Simulation summary

Na3LiBe4Sb4 [I4mm, no. 107]; PET-OMAD-S (machine-learned potential); formation energy from the elements: -0.2 eV atom⁻¹
Sr5CaO6 [C2/m, no. 12]; LDA (remark: doubtful: it includes the strain energy of another functional's geometry); formation energy from the elements: -3.1 eV atom⁻¹
Ce2CuPtIn [Pmc21, no. 26]; r2SCAN; formation energy from the elements: -0.7 eV atom⁻¹
Au4Ag2Li3 [C2/m, no. 12]; r2SCAN; formation energy from the elements: -0.4 eV atom⁻¹
InSnCrF6 [P3, no. 143], two-dimensional (2D) nanosheet, 1 layer; rev-vdW-DF2; formation energy from the elements: -2.3 eV atom⁻¹
PdPt3Au2Zn2 [I4mm]; PBEsol; formation energy from the elements: -0.3 eV atom⁻¹
NbNiSi2 [P4/nmm, no. 129]; HSE06 (remark: doubtful: it includes the strain energy of another functional's geometry); formation energy from the elements: -0.7 eV atom⁻¹
chloromagnesite (MgCl2), two-dimensional (2D) nanosheet, 1 layer; r²SCAN+D3(BJ); formation energy from the elements: -2.2 eV atom⁻¹
Au3Ag6In2 [C2/m, no. 12]; HSE06 (remark: doubtful: it includes the strain energy of another functional's geometry); formation energy from the elements: -0.1 eV atom⁻¹
B5P2AsBiSb [P1]; rSCAN (remark: doubtful: it includes the strain energy of another functional's geometry); formation energy from the elements: 0.1 eV atom⁻¹
Rh5Ge3 [Pbam, no. 55]; optPBE-vdW (remark: doubtful: it includes the strain energy of another functional's geometry); formation energy from the elements: -0.4 eV atom⁻¹
ZrSSe [Pnma]; MACE-MPA-0 (machine-learned potential); formation energy from the elements: -1.3 eV atom⁻¹